{"compound": "sodium niobium oxide", "space_group": "#99", "system": "sheared by +1.8% between the [001] and [110] axes", "method": "GLLB-SC", "remark": "doubtful", "direction-averaged hole mass mh (harmonic mean) [m0]": 1.889}
{"compound": "Li10Zn4O9", "space_group": "#137", "system": "biaxial ε∥ = +1.5%, (001) plane", "method": "r2SCAN+D3(BJ)-ATM", "direction-averaged hole mass mh (harmonic mean) [m0]": 1.810, "strain energy per atom [meV/atom]": 2.567, "mean in-plane stress σ∥ (positive = tensile) [GPa]": 2.907}
{"compound": "Cd4HfSiO8", "space_group": "P2/m", "method": "LAK", "direction-averaged hole mass mh (harmonic mean) [m0]": 2.670}
{"compound": "C13H10N4Te5", "space_group": "#5", "system": "+1.5% biaxial strain in (010), no Poisson relaxation", "method": "rVV10", "direction-averaged hole mass mh (harmonic mean) [m0]": 1.115, "strain energy per atom [meV/atom]": 0.780, "mean in-plane stress σ∥ (positive = tensile) [GPa]": 0.513}
{"compound": "Sn2S3Se", "space_group": "C2/m", "system": "+2% biaxial strain in the (001) plane", "method": "r2SCAN+D3(BJ)", "direction-averaged hole mass mh (harmonic mean) [m0]": 0.944, "strain energy per atom [meV/atom]": 4.625, "mean in-plane stress σ∥ (positive = tensile) [GPa]": 1.528}
{"compound": "InGaSSe", "system": "two-dimensional (2D) nanosheet", "method": "WC", "direction-averaged hole mass mh (harmonic mean) [m0]": 0.647}
{"compound": "TeSe3O8", "space_group": "C2", "method": "DFT-PBEsol", "remark": "doubtful", "direction-averaged hole mass mh (harmonic mean) [m0]": 2.510}
{"compound": "LiNbO3-type zinc metastannate", "system": "uniaxial [1-100] strain of +3.6%, laterally clamped", "method": "DFT-r2SCAN", "direction-averaged hole mass mh (harmonic mean) [m0]": 2.837, "strain energy per atom [meV/atom]": 13.94, "uniaxial stress (+ tensile, − compressive) [GPa]": 10.96}
{"compound": "AlBN2", "space_group": "#25", "system": "at 4 gigapascals", "method": "r2SCAN+rVV10", "direction-averaged hole mass mh (harmonic mean) [m0]": 1.211}
{"compound": "Tl3SO3F3", "space_group": "#146", "method": "DFT-r2SCAN", "direction-averaged hole mass mh (harmonic mean) [m0]": 2.134, "50th-percentile optical transition energy [eV]": 6.786}
{"compound": "anti-La2O3-type magnesium nitride", "system": "biaxial ε∥ = -3%, (11-20) plane", "method": "optB88-vdW", "direction-averaged hole mass mh (harmonic mean) [m0]": 0.428}
{"compound": "CClSb", "space_group": "#107", "method": "rVV10", "remark": "doubtful", "direction-averaged hole mass mh (harmonic mean) [m0]": 1.042}
{"compound": "Mg2ZnS2Se", "space_group": "#107", "method": "rSCAN", "direction-averaged hole mass mh (harmonic mean) [m0]": 0.580}
{"compound": "Zn6STe5", "space_group": "#156", "method": "DFT-r2SCAN", "direction-averaged hole mass mh (harmonic mean) [m0]": 0.291}
{"compound": "PbGeSi4N8", "space_group": "#6", "method": "WC", "remark": "doubtful", "direction-averaged hole mass mh (harmonic mean) [m0]": 1.834}
{"compound": "SeO2", "space_group": "Pmc21", "system": "-2% biaxial strain in the (010) plane", "method": "DFT (LDA)", "direction-averaged hole mass mh (harmonic mean) [m0]": 2.273, "strain energy per atom [meV/atom]": 2.932, "mean in-plane stress σ∥ (positive = tensile) [GPa]": -1.678}
{"compound": "CsBe2I5", "space_group": "#5", "method": "DFT-PBEsol", "remark": "doubtful", "direction-averaged hole mass mh (harmonic mean) [m0]": 0.805}
{"compound": "Li2C2N2SeS", "space_group": "#1", "system": "P1 site ordering, fraction of unlike pairs = 67%", "method": "EV93", "direction-averaged hole mass mh (harmonic mean) [m0]": 1.724}
{"compound": "BaSrGa4O8", "space_group": "P1", "method": "DFT (LDA)", "direction-averaged hole mass mh (harmonic mean) [m0]": 1.302}
{"compound": "SiHBr3", "space_group": "P63", "method": "r2SCAN+D3(BJ)", "direction-averaged hole mass mh (harmonic mean) [m0]": 2.509}
{"compound": "CdZn5SSe5", "space_group": "#156", "system": "-1.6% uniaxial strain parallel to [11-20]", "method": "DFT-PBEsol", "direction-averaged hole mass mh (harmonic mean) [m0]": 0.272, "strain energy per atom [meV/atom]": 1.440, "uniaxial stress (+ tensile, − compressive) [GPa]": -1.174}
{"compound": "stannous oxide", "space_group": "#64", "method": "rev-vdW-DF2", "direction-averaged hole mass mh (harmonic mean) [m0]": 0.883}
{"compound": "Cd2Zn2Hg2S3Se3", "space_group": "#1", "system": "P1 site ordering, fraction of unlike pairs = 75%", "method": "DFT-r2SCAN", "direction-averaged hole mass mh (harmonic mean) [m0]": 0.239, "energy relative to the ordered Cm structure [meV/atom]": -13.89}
{"compound": "NaP3O4Br2", "space_group": "Amm2", "method": "DFT-PBEsol", "direction-averaged hole mass mh (harmonic mean) [m0]": 0.879}